Calculated properties

A Zn atom (bonded to 4 O; 3.74 Å from the defect) at interstitial H (charge -1; as a hydroxyl; nearest metals Zn at 2.3 Å, Zn at 2.5 Å, Zn at 2.6 Å, In at 2.7 Å and Zn at 3.0 Å) in amorphous In-Zn oxide (In:Zn = 1:3) was studied in LAK on r2SCAN geometries (remark: such values missed their lab check; a learned potential made the glass; it may ionize in a larger cell; metals trap two of the electrons, and in HSE06 such forms are almost never as stable as charge +1), where its quadrupole coupling C_Q of ⁶⁷Zn equals -19.0 MHz. Within LAK on r2SCAN geometries, a Zn atom (bonded to 4 O; 3.59 Å from the defect) at interstitial H (charge +1; as a hydroxyl; nearest metals Zn at 2.5 Å, Zn at 2.5 Å, Zn at 2.6 Å, Zn at 2.7 Å and Ga at 3.2 Å) in amorphous oxide with a metal composition of In:Ga:Zn = 1:1:4 (remark: such values missed their lab check; a learned potential made the glass; the sign means little, as η is near 1) is found to have a quadrupole coupling C_Q of ⁶⁷Zn of 14.3 MHz. A Zn atom (bonded to 4 O; 3.02 Å from the defect) at interstitial H (charge +1; as a hydroxyl; nearest metals In at 2.8 Å, Zn at 2.9 Å, In at 3.0 Å, Zn at 3.0 Å and In at 3.1 Å) in amorphous InGaZnO4 with a low mass density of 5.24 g cm⁻³ was studied in LAK on r2SCAN geometries (remark: such values missed their lab check; a learned potential made the glass; includes a lasting rearrangement of the glass), where its quadrupole coupling C_Q of ⁶⁷Zn equals 30.8 MHz. Within HSE06 on r2SCAN geometries, a Zn atom (bonded to 4 O; 2.52 Å from the defect) at interstitial H (charge -1; as H on metal; nearest metals Ga at 1.6 Å, Ga at 2.4 Å, In at 2.4 Å, Zn at 2.5 Å and Zn at 3.2 Å) in amorphous oxide with a metal composition of In:Ga:Zn = 1:1:2 (remark: such values missed their lab check; a learned potential made the glass; usually not the lowest form at this charge) is found to have a quadrupole coupling C_Q of ⁶⁷Zn of -18.3 MHz. A Zn atom (neighbours O at 1.95, 1.99 and 2.05 Å; H at 1.64 Å; nearest metal In at 2.87 Å; 1.64 Å from the defect) at interstitial H (charge -1; as H on metal; nearest metals Zn at 1.6 Å, In at 2.1 Å, In at 2.3 Å, Zn at 2.6 Å and Zn at 3.1 Å) in amorphous indium-zinc oxide (1:1 In:Zn) was studied in LAK on r2SCAN geometries (remark: such values missed their lab check; a learned potential made the glass; usually not the lowest form at this charge; includes a lasting rearrangement of the glass), where its quadrupole coupling C_Q of ⁶⁷Zn equals 18.1 MHz and its field-gradient asymmetry η equals 0.76. Within HSE06 on r2SCAN geometries, a Zn atom (bonded to 4 O; to 5 O without the defect; 2.35 Å from the defect) at an O vacancy holding one H (charge +1; as H on metal; the missing O was bonded to 3 Ga and 1 Zn; nearest metals Ga at 1.8 Å, Ga at 2.2 Å, Ga at 2.3 Å, Zn at 2.3 Å and Ga at 2.9 Å) in amorphous oxide with a metal composition of In:Ga:Zn = 1:3:2 (remark: such values missed their lab check; a learned potential made the glass) is found to have a quadrupole coupling C_Q of ⁶⁷Zn of 20.9 MHz. A Zn atom (bonded to 4 O; 3.43 Å from the defect) at an O vacancy (charge 0; the missing O was bonded to 1 In and 3 Zn; nearest metals In at 1.2 Å, Zn at 2.0 Å, Zn at 2.4 Å, Zn at 2.8 Å and Zn at 3.3 Å) in amorphous oxide with a metal composition of In:Ga:Zn = 3:1:1 was studied in LAK on r2SCAN geometries (remark: such values missed their lab check; a learned potential made the glass), where its quadrupole coupling C_Q of ⁶⁷Zn equals 41.7 MHz. A Zn atom (bonded to 6 O; to 4 O without the defect; 2.48 Å from the defect) at interstitial H (charge +1; as a hydroxyl; nearest metals Ga at 2.3 Å, Zn at 2.5 Å, In at 2.6 Å, In at 2.9 Å and Ga at 2.9 Å) in amorphous oxide with a metal composition of In:Ga:Zn = 1:3:6 was studied in r2SCAN meta-GGA (remark: such values missed their lab check; a learned potential made the glass), where its quadrupole coupling C_Q of ⁶⁷Zn equals -27.0 MHz and its field-gradient asymmetry η equals 0.12. Within LAK on r2SCAN geometries, a Zn atom (bonded to 5 O at 2.01 to 2.33 Å) in amorphous In-Ga-Zn oxide (In:Ga:Zn = 4:2:3) (defect-free, quenched sample 3) (remark: such values missed their lab check; a learned potential made the glass) is found to have a quadrupole coupling C_Q of ⁶⁷Zn of 36.7 MHz. Within LAK on r2SCAN geometries, a Zn atom (bonded to 4 O at 1.90 to 1.94 Å) in amorphous In-Ga-Zn oxide (In:Ga:Zn = 3:1:2) (defect-free, quenched sample 5) (remark: such values missed their lab check; a learned potential made the glass) is found to have a quadrupole coupling C_Q of ⁶⁷Zn of 13.4 MHz. A Zn atom (bonded to 5 O; 2.63 Å from the defect) at interstitial H (charge +1; as a hydroxyl; nearest metals Zn at 2.6 Å, Zn at 2.6 Å, In at 2.6 Å, Zn at 2.8 Å and Zn at 2.8 Å) in amorphous oxide with a metal composition of In:Ga:Zn = 5:1:6 was studied in r2SCAN meta-GGA (remark: such values missed their lab check; a learned potential made the glass; includes a lasting rearrangement of the glass), where its quadrupole coupling C_Q of ⁶⁷Zn equals 19.4 MHz and its field-gradient asymmetry η equals 0.77.